First-principles data

With r²SCAN+rVV10, we obtain for initially bare tetragonal SrTiO3(001), SrO-ended, after adsorbing 9.9 HCl per nm² (1.21 nm² cell) (remark: a rebuilt layer, which a real surface needn't reach; from a provisional projection) a mean H-O ICOHP (added H bonded to 1 O) of -9.42 eV and a mean H-O bond order ICOBI (added H bonded to 1 O) of 0.78.
With r²SCAN+rVV10, we obtain for hexagonal La2O3(0001) dosed from the pristine state to 1.7 adsorbed HCl per nm² (surface area of 1.20 nm² per cell) (remark: from a provisional projection) a mean H-O ICOHP (added H bonded to 1 O) of -9.40 eV and a mean H-O bond order ICOBI (added H bonded to 1 O) of 0.82.